Calculated properties

With r2SCAN+rVV10, we obtain for monoclinic TlCuTiTe3 (No. 11) a nearest neighbours (Cu–Te) of 2.58 Å, a nearest neighbours (Ti–Te) of 2.68 Å and a nearest neighbours (Tl–Te) of 3.32 Å. With DFT (r2SCAN), we obtain for monoclinic Fe3Pd6Au (No. 11) a nearest neighbours (Fe–Pd) of 2.54 Å, a nearest neighbours (Pd–Pd) of 2.68 Å and a nearest neighbours (Pd–Au) of 2.72 Å. With DFT (r2SCAN), we obtain for CaPt7Sb2P2 (I4/mmm) a nearest neighbours (Pt–P) of 2.31 Å, a nearest neighbours (Pt–Sb) of 2.69 Å and a nearest neighbours (Ca–Pt) of 2.78 Å. Calculations on tetragonal La2Cu4Zn3Al (No. 115) with DFT (r2SCAN) yield a nearest neighbours (Cu–Zn) of 2.44 Å, a nearest neighbours (Cu–Al) of 2.50 Å and a nearest neighbours (La–Cu) of 3.18 Å. With DFT (r2SCAN), we obtain for MnPaNSe2 (P4/nmm) a nearest neighbours (Pa–N) of 2.28 Å and a nearest neighbours (Mn–Se) of 2.63 Å. Calculations on orthorhombic Ca2Mg2Zn (No. 36) with DFT (r2SCAN) yield a nearest neighbours (Mg–Zn) of 2.80 Å and a nearest neighbours (Ca–Zn) of 3.13 Å. With r2SCAN+rVV10, we obtain for monoclinic Cs2Pb3S4 (No. 15) a nearest neighbours (Pb–S) of 2.65 Å and a nearest neighbours (Cs–S) of 3.46 Å. Calculations on tetragonal Sr4Bi2O (No. 139) with r2SCAN+rVV10 yield a nearest neighbours (Sr–O) of 2.50 Å and a nearest neighbours (Sr–Bi) of 3.39 Å. With r2SCAN+rVV10, we obtain for Eu2IBr3 (P63mc) a nearest neighbours (Eu–Br) of 3.01 Å and a nearest neighbours (Eu–I) of 3.23 Å. With r2SCAN+rVV10, we obtain for monoclinic KCe2Te4Se2 (No. 12) a nearest neighbours (Te–Te) of 2.76 Å, a nearest neighbours (Ce–Se) of 2.91 Å and a nearest neighbours (K–Te) of 3.59 Å. With DFT (r2SCAN), we obtain for Ca3NiC4 (C2/m) a nearest neighbours (C–C) of 1.30 Å, a nearest neighbours (Ni–C) of 1.81 Å and a nearest neighbours (Ca–C) of 2.51 Å. With DFT (r2SCAN), we obtain for orthorhombic La4Pd3Si (No. 25) a nearest neighbours (Pd–Si) of 2.78 Å, a nearest neighbours (Pd–Pd) of 2.95 Å, a nearest neighbours (La–Pd) of 3.08 Å and a nearest neighbours (La–Si) of 3.12 Å.